WC gives RuCo3 (space group P-6m2, hexagonal) (remark: doubtful: it includes the strain energy of another functional's geometry) a formation energy of 0.15 eV/atom. PBEsol predicts that HfW2N3 (space group P-3m1) has a formation energy of -0.61 eV/atom. LDA predicts that PbZnTe2 (space group R-3m, rhombohedral) has a formation energy of -0.23 eV/atom. r2SCAN+rVV10 predicts that CoPt2NiAl4 (space group Pm, monoclinic) (remark: doubtful: it includes the strain energy of another functional's geometry) has a formation energy of -0.78 eV/atom. MACE-MPA-0 (machine-learned potential) predicts that ilmenite zinc tin trioxide has a formation energy of -1.67 eV/atom. PBE gives Lu12Fe3In2 (space group I4/mmm, tetragonal) a formation energy of -0.21 eV/atom. r2SCAN gives NbTiSi2 (space group Cmmm) (remark: doubtful: it includes the strain energy of another functional's geometry) a formation energy of -0.42 eV/atom. PBE+U gives Mn4InGaO7 (space group P63/mmc) a formation energy of -2.02 eV/atom.